Calculated properties

* NaSrTa2O6F [Imma]: r2SCAN bulk modulus 149 GPa
* triclinic CuWO4 [P-1, no. 2]: r2SCAN bulk modulus 117 GPa [observed: bulk modulus = 139 GPa]